Computed values

crystal  space group  system  theory  remark  result
surface reaction MoCl5_ads + H_ads → MoCl4_ads + HCl_ads on Si-terminated Mo5Si3(110)  -  -  harmonic transition-state theory on RPBE//rev-vdW-DF2  only an estimate, as no saddle converged; further bonds break past the saddle  log₁₀(k_1/s⁻¹), forward step, per site with θ = 1 for each adsorbed reactant, T = 200 °C -8.8; log₁₀(k_1/s⁻¹), forward step, per site with θ = 1 for each adsorbed reactant, T = 300 °C -4.6; log₁₀(k_1/s⁻¹), forward step, per site with θ = 1 for each adsorbed reactant, T = 400 °C -1.7
HF2⁻ attack on the phosphosilicate glass (PSG) model cluster PO(OH)2-OSi(OH)3 in water with rupture of the P–O bond  -  microsolvated by 3 extra waters, 1 mol/L etchant, associative route  ωB97M-V/C-PCM//B3LYP-D4  this method missed its lab check  Gibbs free energy barrier at 25 °C (largest rise from the reactants or any preceding minimum) 103.0 kJ mol⁻¹; common logarithm of the transition-state theory (TST) rate per bond per second in 1 molar etchant at 25 °C -5.2
adsorbed C2H6 on Al/Co-terminated CoAl(110)  -  -  optB88-vdW//rev-vdW-DF2  the same calculation in rev-vdW-DF2 missed its lab check  adsorbate binding energy (negative = attractive) -0.27 eV; ΔE_f [CH4(g)/H2(g) reference] 0.44 eV
indium zinc oxide (amorphous, 1 In per 3 Zn)  -  O atom (bonded to 2 In and 2 Zn; 2.24 Å from the defect) at an O vacancy (charge +2; the missing O was bonded to 1 In and 4 Zn; nearest metals Zn at 2.0 Å, Zn at 2.0 Å, In at 2.3 Å, Zn at 2.8 Å and Zn at 2.9 Å)  HSE06 on r2SCAN geometries  such values missed their lab check; a learned potential made the glass  ¹⁷O quadrupole coupling constant (C_Q) 1.50 MHz
N on O's site in amorphous Ga-Zn oxide (Ga:Zn = 1:5)  -  at an O site originally bonded to Zn at 1.90 Å, Zn at 1.95 Å, Zn at 1.99 Å, Zn at 2.06 Å  DD-PBE0  a learned potential made the glass; not checked against measurements, and a related check on crystals missed; a single hole may be bound too weakly; one site in one model  effective electron–electron correlation energy U 0.44 eV
amorphous In-Ga-Zn oxide (In:Ga:Zn = 4:1:1)  -  In atom (bonded to 6 O; to 5 O without the defect; 2.76 Å from the defect) at interstitial H (charge -1; as a hydroxyl; nearest metals Ga at 2.4 Å, In at 2.6 Å, In at 2.7 Å, In at 2.8 Å and In at 3.2 Å)  HSE06 on r2SCAN geometries  such values missed their lab check, which had only other elements; a learned potential made the glass; metals trap two of the electrons, and in HSE06 such forms are almost never as stable as charge +1; includes a lasting rearrangement of the glass  indium-115 quadrupolar coupling C_Q -309 MHz
CF2 adsorption on diamond(100)-(2 × 1) with both dimer atoms each bearing one H  -  adsorbed without dissociation, 0.99/nm²  RPBE-D3//r2SCAN+rVV10  not checked against measurements  electronic adsorption energy ΔE_ads, exothermic negative -0.12 eV
cleavage of the Ge–H bond in the SiGe cluster model GeH(SiH3)(OH)-H by aqueous F⁻  -  microsolvated by 3 extra waters, 1 mol/L etchant, associative route  PBE0-D3(BJ)/SMD//B3LYP-D4  this method missed its lab check; no saddle was found, so a constrained structure stands in for it  relative Gibbs energy of TS1 (Ge-F formation, 25 °C, separated reactants taken as zero) 66.7 kJ mol⁻¹; G(TS2) − G(separated reactants) for the Ge–H bond-breaking step at 25 °C 145.5 kJ mol⁻¹
silicon-doped ZrO2, antipolar orthorhombic phase (Pbca), dopant concentration 6.25% of cation sites  -  polar-phase (111) in-plane lattice, ε_∥ = -3%, this phase in its lowest-energy epitaxial orientation, single quasirandom Zr30Si2O64 supercell  DFT (PBEsol)  not checked against measurements  computed energy gap (counting any defect levels) 3.51 eV
gas-phase reaction WF3Cl3 → WF2Cl3 + F  -  -  PBE0-D3(BJ)  -  W-F bond distance to the departing ligand in the reactant complex 1.846 Å; total bond order to the leaving ligand (Wiberg-Mayer analysis) 0.77; relaxed force constant (1/compliance constant) of the scissile bond 453 N/m; Bader charge of the leaving ligand in the reactant -0.59 e; D_e to unrelaxed fragments 464 kJ mol⁻¹
amorphous SiO2 bearing 4.1 OH groups per square nanometer  -  C atom (in C4H10Al; bonded to 3 H and C; one of 2 alike) of reacted AlEt3 (split into C4H10Al (on O) and C2H5 (on Si)), surface coverage 0.69 nm⁻²  HSE06 ΔSCF on r2SCAN+rVV10 geometries  not checked against measurements; one small patch, and a learned potential made the glass; the surface is metastable, as it has a lower form; other products may be lower  ΔBE(C 1s) vs. C bonded to 3 H and C in AlEt3(g) -0.42 eV
the aqueous cleavage of the Si-O bond of Si(OH)3-OH by H3PO4  -  3 further explicit waters, etchant at 1 mol/L, associative path  B3LYP-D4/C-PCM  this method missed its lab check  G(top) − G(bottom) at 25 °C for the two points that set the ωB97M-V barrier 61.4 kJ mol⁻¹
perovskite PbTiO3  -  (001) film at +3% biaxial strain, space group Pmc21  r2SCAN+rVV10  not checked against measurements; functionals give different space groups  O character of the VBM 0.65; Pb character of the VBM 0.34; Ti contribution to the conduction band minimum 0.91; O contribution to the conduction band minimum 0.09
interstitial H in amorphous In-Sn oxide (In:Sn = 9:1)  -  charge +1, as a hydroxyl whose O is bonded to In at 2.24 Å, In at 2.32 Å, In at 2.43 Å, with the next O 2.27 Å from H  r2SCAN meta-GGA  a learned potential made the glass; this method's wavenumbers just missed their lab check  harmonic wavenumber of the O–H stretching mode 3724 cm^-1; bond length d(O-H) 0.967 Å; Bader charge of H 0.55 e
Si nitride Si-N bond cleavage by OH⁻ (Si(NH2)(OH)2-NH2 cluster, aqueous phase)  -  microsolvated by 3 extra waters, 1 mol/L etchant, associative route  DLPNO-CCSD(T)/CBS//B3LYP-D4 plus ωB97M-V/SMD solvation  this method missed its lab check; the change with temperature is unreliable; ωB97M-V's Si-N barriers are far below those from measured etch rates  common logarithm of the transition-state theory (TST) rate per bond per second in 1 molar etchant at 80 °C 3.7
amorphous InGaZnO4 (cooled at 3 K/ps)  -  O atom (bonded to 1 In, 2 Ga and 1 Zn; 2.81 Å from the defect) at an O vacancy (charge 0; the missing O was bonded to 3 In; nearest metals In at 1.9 Å, In at 2.0 Å, In at 2.1 Å, Zn at 2.9 Å and Ga at 3.4 Å)  r2SCAN meta-GGA  such values missed their lab check; a learned potential made the glass  ¹⁷O quadrupole coupling constant (C_Q) 3.11 MHz; EFG tensor asymmetry 0.88
bixbyite Y2O3  -  Sb_Y center, defect charge 0, at the Y position coordinated by 6 oxygen atoms at 2.28 Å  r2SCAN meta-GGA  -  mean Bader charge per atom for 3 O atoms lying 2.1 Å from the defect center -1.42 e; mean Bader charge per atom for 3 O atoms lying 2.5 Å from the defect center -1.43 e; mean Bader charge per atom for 3 Y atoms lying 3.5 Å from the defect center 2.20 e; mean Bader charge per atom for 3 Y atoms lying 3.6 Å from the defect center 2.19 e; mean Bader charge per atom for 5 Y atoms lying 4.0 Å from the defect center 2.20 e
bare W(110) versus methylated amorphous SiO2 (SiOCH model) with 2.8 Si-CH3 per nm² and 1.4 OH per nm²  -  initial uptake of pentakis(dimethylamido)tantalum after the inhibitor acetylacetone (enol) (100 Pa; a layer with a one-molecule gap in each cell wherever it stays), under 10 Pa of precursor  transition-state theory on optB88-vdW//r2SCAN+rVV10 (no better than guessing on published processes)  r2SCAN+rVV10 missed its lab check on sticking probabilities; first steps on ideal surfaces, not a film's selectivity; one patch of a glass that a learned potential made; the limits are for a further step that takes 1 s or no time; the slab may have a lower form; this approach missed its lab check on selectivity; uptake on W(110) is rough  lower limit of log_10[R_uptake(W(110))/R_uptake(SiOCH)] at 350 °C -13.7; upper estimate of log10 of the uptake rate on W(110) relative to SiOCH at 350 °C -12.2
the reaction CH3OH* → CH3O* + H* on Mo(110) precovered with 2.7 CH2CHCH2 per nm²  -  1.12 nm² cell  harmonic transition-state theory on rev-vdW-DF2  this method missed its lab check on clean surfaces' barriers  log10(k_1/s⁻¹), forward step, T = 200 °C 11.9; log10(k_1/s⁻¹), forward step, T = 300 °C 12.1; log10(k_1/s⁻¹), forward step, T = 400 °C 12.3; lg(k_rev/s⁻¹) at 300 °C, site-normalised, unit coverages -1.9
gas-phase dissociative ionization e⁻ + ZrCl2(OEt) → ZrCl2 + OEt⁺ (rearranged) + 2 e⁻  -  -  B2GP-PLYP-D3(BJ)//ωB97X-D3(BJ)  not checked against measurements  thermodynamic threshold (T = 0 K) 11.66 eV
O-precovered Ru(0001) (0.25 ML, hcp sites, 2×2)  -  F atom (bonded to Hf; one of 2 alike) of intact adsorbed HfF4, surface coverage 0.99 nm⁻²  PBEsol ΔSCF on r2SCAN+rVV10 geometries  not checked against measurements  F 1s binding energy shift relative to F bonded to Hf in gas-phase HfF4 (work function of the adsorbate-free surface added) -3.10 eV
a-Si3N4 surface bearing 4.3 NH2 groups and 4.3 NH groups per nm²  -  reaction [C2H3O2]* + Mo(MeCp)(CO)2(NO) → [C2H3O2]Mo(MeCp)(CO)(NO)* + CO (Mo(MeCp)(CO)2(NO) = dicarbonyl(methylcyclopentadienyl)(nitrosyl)molybdenum) at a full inhibitor layer of acetic acid (bound by AcOH + NH2* → C2H3O2* + NH3; 4.3 per nm²), 1.16 nm² supercell  ωB97M-V//r2SCAN+rVV10  not checked against measurements; its edge-sharing tetrahedra may be unusually reactive; one patch of a glass that a learned potential made; the slab has a lower form  ΔE_r for forming the adsorbed products from the non-interacting reactants 0.35 eV; ΔE_r for non-interacting reactants going to non-interacting products 0.46 eV
bare (100) surface of TiN  -  ordered monolayer of the carboxylic acid C13H26O2 (R-COOH → RCOO* + ½ H2, R = dodecyl)  BEEF-vdW on rev-vdW-DF2 geometries  this kind of calculation missed its lab check  surface coverage that minimizes the energy per molecule (out of 3.2, 3.74 and 4.48) 4.48 molecules/nm²
Ta  Im-3m, no. 229  glide on (110) with slip vector 1/2[1-11], compressed by 3% perpendicular to the plane, with the work term for that constant stress included  RPBE on r2SCAN geometries  not checked against measurements  unstable SFE with out-of-plane relaxation only 824 mJ/m²
1st intermediate of aq. Ge-O cleavage by NH3 (Ge(OH)3-OGe(OH)3, cluster model for GeO2)  -  3 further explicit waters, etchant at 1 mol/L, associative path; at this point: adduct  ωB97M-V/SMD//B3LYP-D4  -  Ge–O(leaving group) Wiberg bond index 0.57; intrinsic atomic orbital (IAO) charge on the Ge center 1.70 e; IAO-derived partial atomic charge on the O being displaced -0.94 e; WBI of the newly formed Ge–N bond 0.44
amorphous HfO2 surface bearing 6.7 OH groups per nm²  -  reaction OH* + MeSO3H → O3SMe* + H2O (MeSO3H = methanesulfonic acid), 1.19 nm² supercell  r2SCAN+rVV10  one patch of a glass that a learned potential made; other bonds change too  product-state length of the newly formed Hf–O bond 2.28 Å
bare (111)-oriented copper surface  -  surface Cu atom (bonded to H and 9 Cu, and to Si of the adsorbate; 0.1 Å above the adsorbate-free surface's top heavy atom) beside reacted SiH3(NiPr2) (split into C6H16NSi (on Cu) and H (on Cu)), surface coverage 1.14 nm⁻²  r2SCAN+rVV10  other products may be lower  r(Cu-H) 1.68 Å; minimum Cu–Cu bond length 2.51 Å; longest Cu-Cu bond distance 2.59 Å; r(Cu_surf–Si_ads) 2.36 Å
isolated neutral Te–Os atom pair  -  lowest-energy electronic state found  scalar-relativistic r2SCAN  -  energy separation of the two lowest-lying electronic configurations found at an internuclear distance of 1.1 Å 0.86 eV; energy separation of the two lowest-lying electronic configurations found at an internuclear distance of 1.2 Å 0.83 eV; energy separation of the two lowest-lying electronic configurations found at an internuclear distance of 1.3 Å 0.37 eV; energy separation of the two lowest-lying electronic configurations found at an internuclear distance of 1.4 Å 0.60 eV; energy separation of the two lowest-lying electronic configurations found at an internuclear distance of 1.6 Å 0.60 eV; energy separation of the two lowest-lying electronic configurations found at an internuclear distance of 1.8 Å 0.03 eV
AlMe2Cl adsorbed on Si0.5Ge0.5(100)-(2×1), with one H on each dimer atom  -  adsorbed without dissociation, 0.82/nm²  RPA+rSE@PBEsol//r2SCAN+rVV10  not checked against measurements; one random arrangement of the alloy; counts from the monomer, though the vapour can be largely dimers  electronic adsorption energy ΔE_ads, exothermic negative -0.68 eV
amorphous In-Ga-Zn oxide (In:Ga:Zn = 2:2:1)  -  Ga atom (bonded to 5 O at 1.84 to 2.24 Å), defect-free, quenched sample 6  HSE06 on r2SCAN geometries  such values missed their lab check; a learned potential made the glass  ⁷¹Ga quadrupolar coupling constant C_Q 17.0 MHz
the bcc W(110) / 3 atomic planes of Ta-terminated rock-salt TaN(111) / fcc Cu(111) junction  -  listed from the bottom up, matched at 10:9:12 surface cells, strained by up to 4.1%, each crystal's close-packed rows turned from the last one's by 0° then 29°  r2SCAN + Landauer transport  this method missed its lab check on sharp joins of pure metals; an idealized interface  specific resistance (resistance × area) 2.80 fΩ m²; mean electron reflection probability for incidence from the lower W 68.9 %; mean electron reflectivity seen from the upper Cu 76.6 %; Landauer conductance per unit area 0.2598 ×10¹⁵ S/m²
Pca2_1 ZrO2 (011) slab in vacuum (8 cation layers)  -  bulk polarization along c, 1×2 supercell, F⁻ bound to the positive termination and F in place of O on the negative one, 3 of each per 76 Å² cell  r2SCAN+rVV10  not checked against measurements; it may have no barrier to the lower form; only metastable  mean cation–O bond length for 3-coordinate O on the positively polarized surface 2.12 Å; mean Bader partial charge on oxygen atoms bridging 3 cations at the face toward which the polarization points -1.29 e